formula & space group & case & functional & remark & result \\
\hline
β-Ga2O3 & C2/m & Br on O's site, on the 4i site with 3 Ga neighbours at a mean 1.91 Å & hybrid DFT (HSE06) & a further charge may be stable; this method missed its lab check & lowest stable charge state 0.00 e \\
C dangling bond (backed by three Si, a C adatom over a second-layer C) with added H near the interface of SiO2 on the polar faces of 4H-SiC (model 2) & - & depth 0.4 Å in a-SiO₂ from interface 1, on Si-face 4H-SiC (0001) & hybrid DFT (HSE06) & one site in one model & spin-only total magnetic moment of the supercell, charge state 0 0.00 μ_B \\
perovskite BaTiO₃:Zr (2 Zr_Ti per 8 f.u.) & - & Cm (No. 8), one SQS, σ_ij = 0 & r²SCAN+rVV10 & not checked against measurements & theoretical energy band gap 2.86 eV \\
an O vacancy in amorphous InGaZnO4 (cooled at 3 K/ps) & - & 168-atom sample no. 5, Fermi level at the conduction band minimum, against ½O2 & HISS & a learned potential made the glass; not checked against measurements & E_f + E_m (lowest formation energy, long-range migration barrier), q = +2 4.69 eV \\
bare W(110) & - & MoCl5 adsorbed on a full inhibitor layer of 1-hexyne (bound by BuCCH → C6H9* + ½ H2; 5.4 per nm²), 1.48 nm² cell & optB88-vdW//r²SCAN+rVV10 & not checked against measurements; the adsorbed precursor is ionized, so this holds only at about one per cell & E_ads of the molecule (negative = bound) -1.21 eV \\
Ti(CH3CH(CH3)O)2 adsorbed on Si/Ti-terminated Ti5Si3(0001) & - & - & rev-vdW-DF2 & the program warned about an electronic state & net QTAIM charge on the adsorbate -0.01 e; work-function difference between the surface with and without the adsorbate, one adsorbate per 1.44 nm² -0.93 eV; highest harmonic wavenumber of the adsorbate 3016 1/cm \\
gaseous RhF(CO)2 & - & name: dicarbonylfluororhodium & ωB97M-V//ωB97X-D3(BJ) & - & Rh 4d character of the excess-electron orbital in the relaxed anion 43 %; C 2p character of the excess-electron orbital in the relaxed anion 20 %; C 2s character of the excess-electron orbital in the relaxed anion 15 %; O 2p character of the excess-electron orbital in the relaxed anion 8 %; F 2p character of the excess-electron orbital in the relaxed anion 6 %; portion of the geometry-optimised anion's extra-electron orbital falling outside the shells occupied in the free atoms 7 % \\
amorphous Ru₅₀Ta₅₀ with one added Mo atom & - & inserted into the largest voids, then relaxed, average over sites & RPBE on r²SCAN geometries & the same calculation in r2SCAN missed its lab check; a learned potential made the glass; single hops understate the barrier to diffusion & migration barrier of the lowest-energy single hop, relative to its starting site 1.50 eV \\
Si(100)-(2×1) passivated with one F per dimer atom (two per dimer) & - & etch step (*Si)GeF3 + HF(g) → *SiH + GeF4(g) (HF breaking the last Ge-Si back bond; once the site has reacted with 2 F2; Ge in place of the reacting Si atom), simulation cell with a 1.18 nm² cross-section parallel to the surface & r²SCAN+rVV10 & - & r(Ge-F) at the TS, bond formed 2.05 Å; r(Si-H) at the TS, bond formed 1.77 Å; F-H separation at the saddle point (bond broken in the reaction) 1.28 Å; Ge-Si separation at the saddle point (bond broken in the reaction) 2.69 Å; lower bound for the TS imaginary mode (magnitude) 1052 1/cm \\
gas-phase reaction SiH2Br2 + H2O → SiHBr2(OH) + H2 & - & - & transition-state theory on r²SCAN-D4//PBE0-D3(BJ) & not checked against measurements; the barrier from the reactants' complex may be much higher & base-10 logarithm of the per-molecule reaction rate in s⁻¹ at 200 °C and p(co-reactant) = 100 Pa -10.6; base-10 logarithm of the per-molecule reaction rate in s⁻¹ at 300 °C and p(co-reactant) = 100 Pa -8.2; base-10 logarithm of the per-molecule reaction rate in s⁻¹ at 400 °C and p(co-reactant) = 100 Pa -6.6 \\
TiSi & Pnma & free-standing 0.65 nm thick (100) film, 8 atomic layers, both faces Ti-terminated and cut 0.86 Å above the next Si layer & DFT (r2SCAN) & not checked against measurements & formation energy per atom relative to the parent bulk crystal at 0 K 0.686 eV/atom; energy relative to bulk, normalised to the nominal surface area (T = 0 K) 2.42 J/m2 \\
gas-phase reaction MoOF4 + SiH(NH2)3 → MoH(OSi(NH2)3)F4 & - & second reactant: a molecular model of a hydride on nitride; surface modeled: silicon nitride & ωB97X-D3(BJ) & - & q(Mo) (Hirshfeld, reactant 1) 1.13 e; R_Si–H (reacting bond in reactant 2) 1.49 Å; BO_Mayer(Si–H) of the reacting bond in reactant 2 0.95; q_Hirshfeld(Si) in reactant 2 0.42 e \\
Al(CH₃)₂Cl(ads) on θ-CuAl₂(001) (Al-term., 6.8 CH₃/nm² preadsorbed) & - & 1.46 nm² of surface per periodic cell & rev-vdW-DF2 & the surface itself rearranges & net QTAIM charge on the adsorbate -0.01 e; Δφ on adsorption 0.25 eV; highest harmonic wavenumber of the adsorbate 3014 1/cm \\
cleavage of free Si(SiH₃)F⁺ into SiF and SiH₃ with the charge remaining on SiF & - & - & ωB97M-V//ωB97X-D3(BJ) & not checked against measurements & dissociation energy (T = 0 K) 1.41 eV \\
decomposition of surface-bound Ru(cyclo-CCH₂CH₂CHCHCH₂CH₂CH)(CH₂CHCH₂)₂ to adsorbed Ru(CH₂CHCH₂)₂ and adsorbed cyclo-CCH₂CH₂CHCHCH₂CH₂CH on ruthenium (0001) & - & - & optB88-vdW//rev-vdW-DF2 & the same calculation in rev-vdW-DF2 missed its lab check; the barrier may be far too high, as the path may not begin at the reactant's lowest pose & energy barrier for the surface reaction from the adsorbed initial state 0.69 eV \\
non-crystalline In–Ga–Zn oxide with [In]:[Ga]:[Zn] = 2:2:1 & - & In atom (bonded to 5 O at 2.09 to 2.22 Å), defect-free quenched configuration #1 & r²SCAN with semicore states & such values missed their lab check, which had only other elements; a learned potential made the glass & C_Q(¹¹⁵In) -182 MHz \\